DFT results

Within r2SCAN meta-GGA, Sc2Ni2Sn (No. 127) is found to have an rms displacement of Sc along c at 298 K of 0.081 Å, a root mean square atomic displacement (Sc, ⊥ c, 298 K) of 0.087 Å, an rms displacement of Ni along c at 298 K of 0.111 Å, a root mean square atomic displacement (Ni, ⊥ c, 298 K) of 0.088 Å, an rms displacement of Sn along c at 298 K of 0.088 Å and a root mean square atomic displacement (Sn, ⊥ c, 298 K) of 0.077 Å.
Within r2SCAN+U, Zn2FeSbO6 (No. 146) is found to have an rms displacement of O along c at 298 K of 0.082 Å and a root mean square atomic displacement (O, ⊥ c, 298 K) of 0.072 Å.
Within r2SCAN+U, LiU3O8 (No. 38) is found to have a root-mean-square displacement of lithium atoms along a at 298 K of 0.106 Å, a root-mean-square displacement of lithium atoms along b at 298 K of 0.106 Å, an rms displacement of Li along c at 298 K of 0.122 Å, a root-mean-square displacement of uranium atoms along a at 298 K of 0.054 Å, a root-mean-square displacement of uranium atoms along b at 298 K of 0.062 Å and an rms displacement of U along c at 298 K of 0.062 Å.
FrRb2Au3Sb2 (No. 166) was studied in r2SCAN+rVV10, where its rms displacement of Fr along c at 298 K equals 0.191 Å, its root mean square atomic displacement (Fr, ⊥ c, 298 K) equals 0.162 Å, its rms displacement of Rb along c at 298 K equals 0.146 Å, its root mean square atomic displacement (Rb, ⊥ c, 298 K) equals 0.166 Å, its rms displacement of Au along c at 298 K equals 0.167 Å and its root mean square atomic displacement (Au, ⊥ c, 298 K) equals 0.192 Å.